Computed values

With PET-OMat-S (machine-learned potential), we obtain for SnGeSiC (space group Pmn21) a mixing enthalpy with respect to Pmn21 Ge2SiC and Pmn21 Sn2SiC of -15.25 meV atom⁻¹.